DFT results

r²SCAN gives Ga3AlPAs3 [Cm, monoclinic] an electron effective mass of 0.11 electron masses.
GGA-PBE predicts that In2GaP2As [Imm2] has an electron effective mass of 0.03 electron masses.
GGA-PBE gives 4H-SiC (-3.6% isotropic strain within the (0001) plane) an electron effective mass of 0.35 electron masses. As measured, unstrained SiC (4H, P63mc) has an electron mass of 0.36 m_e (300 K).
GGA-PBEsol gives TiSiN2O [Cc, monoclinic] (remark: doubtful) an electron effective mass of 3.86 electron masses.